First-principles data

RbAlPH (P63mc), (11-20) surface, 5.9 Å film by WC -> ionisation energy 3.16 eV
SrAuSbTe₃ (No. 11), (010) face, 11.0 Å film by rSCAN -> ionisation energy 4.80 eV
wurtzite BP (P63mc), (10-10) surface, 11.0 Å film by DFT (LDA) -> ionisation energy 5.22 eV
Li₂CaBr₄ (No. 12), (010) face, 8.5 Å film by hybrid DFT (HSE06) -> ionisation energy 7.53 eV
In2HfO5 (Cmcm), (001) surface, 16.1 Å film by HISS+SOC -> ionisation energy 7.42 eV
CuInSTe (No. 9), (010) face, 8.2 Å film by DFT-PBEsol -> ionisation energy 5.00 eV
InGaPAs (No. 25), (010) face, 10.2 Å film by hybrid DFT (HSE06) -> ionisation energy 5.27 eV
AsP₅, neutral phosphorus-on-arsenic antisite defect in a sheet, 30-atom cell by LAK (remark: doubtful) -> ionisation energy 5.44 eV
Pb2RuBiO6 (P21/c), (001) surface, 12.5 Å film by hybrid DFT (HSE06) (remark: not the ground state) -> ionisation energy 5.26 eV
scandium niobate (ScNbO₄) (No. 15), (010) face, 10.5 Å film by r2SCAN+D3(BJ) (remark: doubtful: the cells may differ in a second way, such as a distortion that only some of them made, so their differences needn't come from the stated change) -> ionisation energy 7.01 eV
Sc₂CF₂ (No. 164), two-dimensional (2D) nanosheet, 2 layers by DFT (LDA) -> ionisation energy 5.39 eV
SiAsS, neutral vacant arsenic site in a sheet, 36-atom cell by DFT (r2SCAN) -> ionisation energy 5.11 eV
In₂AlNAs₂ (No. 119), (100) face, 5.9 Å film by r2SCAN+D3(BJ) -> ionisation energy 4.72 eV
Y₂AsSb (No. 194), (112̄0) face, 4.2 Å film by DFT (r2SCAN) -> ionisation energy 5.14 eV
ThIrBi (No. 216), (110) face, 7.2 Å film by HISS (remark: doubtful: the k-points may have missed a band edge, or a crossing of bands) -> ionisation energy 3.78 eV
NbS₂Br₂, tellurium replacing bromine in a sheet, 1 in 12 by WC -> ionisation energy 5.49 eV
Pt₃NiO₈, neutral nickel-on-platinum antisite defect in a sheet, 36-atom cell by BEEF-vdW -> ionisation energy 7.53 eV
NaCoF₃ (No. 62), (100) face, 8.4 Å film by hybrid DFT (HSE06) (remark: not the ground state) -> ionisation energy 7.01 eV
barium oxide (BaO), (101̄0)-oriented slab, about 8 Å thick, with Sr for the outermost Ba by PBEsol+SOC -> ionisation energy 3.23 eV
lead(II) oxide (PbO) (No. 19), (001) face, 13.0 Å film by r2SCAN+rVV10 -> ionisation energy 4.72 eV
GaAl₂N₂P (No. 156), (112̄0) face, 5.0 Å film by DFT (r2SCAN) -> ionisation energy 5.28 eV
Sn₂PtS₄Se₂ (No. 8), two-dimensional (2D) nanosheet, 2 layers by rev-vdW-DF2 (remark: doubtful) -> ionisation energy 6.27 eV
Cd3S2Te (P3m1), (11-20) surface, 4.3 Å film by DFT (r2SCAN) -> ionisation energy 5.99 eV
Sn₂S₃Te (No. 12), two-dimensional (2D) nanosheet, 1 layer by r2SCAN+D3(BJ) -> ionisation energy 6.20 eV